Calculated properties

DFT-r2SCAN run on Rh₃In₃Ga [R3̄m, #166], indium-site silver (Ag(In)), doped with 16.7% silver finished: cell parameter a = 8.724 Å, c = 5.534 Å, mean dopant–neighbour distance over the 6 closest atoms = 2.748 Å, ΔV_atom/V_atom = -1.024 %
r2SCAN+SOC run on Nb2RhS6 [C2/m] finished: electronic DOS in a window of about ±0.2 eV centered on the Fermi energy = 0.242 states/eV per atom
DFT-r2SCAN run on GdScSi(100) surface [I4/mmm, #139], 4.2 Å thick film finished: electronic DOS in a window of about ±0.2 eV centered on the Fermi energy = 0.663 states/eV per atom, spin polarization near E_F = 76.45 %, highest spin magnetic moment among all atomic sites = 7.009 μB
DFT-r2SCAN run on NaPdTl₂F₆ [I4/mmm, #139], neutral palladium self-interstitial (Pdᵢ), 30-atom supercell finished: largest atomic shift in the host crystal = 1.364 Å
TASK run on KRhF₆(112̄0) surface [R3̄m, #166], 11.3 Å thick film finished: E_vac − E_F = 7.86 eV
PET-OMAD-S (machine-learned potential) run on Cu6BiSbSe8 [Amm2] finished: ΔH_f = -0.11 eV per atom
DFT-r2SCAN run on Ti₂CoCu(110) surface [P4mm, #99], 4.3 Å thick film finished: E_vac − E_F = 4.19 eV
MS-PBEl run on HfTa₅Mo₄(110) surface [P4/mmm, #123], 9.1 Å thick film (remark: doubtful: it includes the strain energy of another functional's geometry) finished: surface energy = 2.52 J m-2
DFT-r2SCAN run on Mo₃RuN₄ [P6̄m2, #187], molybdenum-site manganese (Mn(Mo)) (site 4 of 4), doped with 16.7% manganese finished: electronic DOS in a window of about ±0.4 eV centered on the Fermi energy = 0.467 states/eV per atom, spin polarization near E_F = -5.36 %
DFT-PBEsol run on SrMg5Pd2 [Immm], (010) surface, 8.2 Å film finished: E_vac − E_F = 3.33 eV
DFT-PBEsol run on TaRu3B [Pm-3m], W substituting for Ta, 1 in 8 finished: electronic DOS in a window of about ±0.4 eV centered on the Fermi energy = 0.316 states/eV per atom
HSEsol run on In₅Sn(101̄0) surface [R32, #155], 6.6 Å thick film finished: electronic DOS in a window of about ±0.2 eV centered on the Fermi energy = 0.412 states/eV per atom
PET-OMat-S (machine-learned potential) run on Ni₈Sn₂Sb [Immm, #71] finished: compression modulus = 150 GPa
HSEsol run on DyWB4 [Pbam] finished: highest spin magnetic moment among all atomic sites = 5.009 μB
DFT-r2SCAN run on V₆RhCo [Pm3̄, #200], cobalt-site iridium (Ir(Co)), 1 of 4 replaced finished: cell parameter a = 4.702 Å, mean dopant–neighbour distance over the 12 closest atoms = 2.654 Å, ΔV_atom/V_atom = 1.084 %
MS-PBEl run on ordered Cd₀.₂Hg₀.₄Zn₀.₄S [R3m, #160], cadmium-site aluminum (Al(Cd)), 1 of 4 replaced (remark: doubtful: it includes the strain energy of another functional's geometry) finished: substitutional energy = -0.66 eV
r2SCAN+rVV10 run on 15R-carborundum, silicon-site gold (Au(Si)) (site 2 of 5), 1 of 20 replaced finished: net spin magnetic moment per cell = 1 μB, highest spin magnetic moment among all atomic sites = 0.156 μB
PET-OMat-S (machine-learned potential) run on TaWSi₄ [P4/mmm, #123] finished: mean atomic volume = 14.2 A^3/atom
DFT-r2SCAN run on AlBNSb [P3m1] finished: electronic DOS in a window of about ±0.4 eV centered on the Fermi energy = 0.083 states/eV per atom
HSE12s run on IrCo₄Al₅(101) surface [P4/mmm, #123], 11.2 Å thick film finished: magnetization M = 0.53 Bohr magnetons per atom
DFT-r2SCAN run on δ-Pd₂Al₃, palladium-site beryllium (Be(Pd)), 1 of 18 replaced finished: cell parameter a = 4.217 Å, c = 5.135 Å, mean dopant–neighbour distance over the 11 closest atoms = 2.648 Å, ΔV_atom/V_atom = -0.523 %
PET-MAD-S 1.6 (machine-learned potential) run on Sr₄Mg₅La(110) surface [P4/mmm, #123], 8.6 Å thick film finished: surface energy = 0.56 J m-2
DFT-HSE06 run on LaZnPO [P4/nmm, #129] finished: computed E_g (direct) = 1.478 eV; vs lab value: band gap = 1.5 eV (approximate)
DFT-PBEsol run on CdZnHg2STe3 [Amm2] finished: mean interatomic distance between zinc and its 4 nearest neighbouring atoms = 2.619 Å
DFT-r2SCAN run on Hf₆PtBi [Pm3̄, #200], platinum-site palladium (Pd(Pt)), 1 of 4 replaced finished: cell parameter a = 5.507 Å, mean dopant–neighbour distance over the 12 closest atoms = 3.077 Å, ΔV_atom/V_atom = 0.265 %
DFT-PBEsol run on MgTiNi(100) surface [P4/nmm, #129], 7.5 Å thick film finished: surface energy = 1.81 J m-2
DFT-r2SCAN run on Bi₄Se₃O₄ [Amm2, #38], bismuth-site tin (Sn(Bi)) (site 1 of 3), doped with 8.33% tin finished: computed largest energy gap near the Fermi level = 0.964 eV, computed energy of the lowest unoccupied state relative to the highest occupied state = 0.000 eV
DFT-r2SCAN run on ZrTeSe₄ [P2/m, #10], 2D sheet, 2 layers thick finished: EA = 4.67 eV
DFT-PBEsol run on Mg₂LaAs₂ [P3̄m1, #164], lanthanum-site strontium (Sr(La)), 1 of 9 replaced finished: electronic DOS in a window of about ±0.4 eV centered on the Fermi energy = 0.347 states/eV per atom
DFT-r2SCAN run on paramontroseite VO2 [Pnma], Pb substituting for V, 12.5% Pb finished: mean dopant–neighbour distance over the 6 closest atoms = 2.510 Å, ΔV_atom/V_atom = 17.61 %
r2SCAN+rVV10 run on MgLa₂SiO₆ [R3̄, #148], magnesium-site copper (Cu(Mg)), 1 of 7 replaced (remark: doubtful: the run may have ended in a false, metastable or unconverged electronic or spin state) finished: substitutional energy = 5.57 eV
PET-OMat-S (machine-learned potential) run on Sc6Zr2Ag [P-62m] (remark: without LO-TO splitting) finished: highest-frequency Γ mode without LO–TO splitting = 206 cm^-1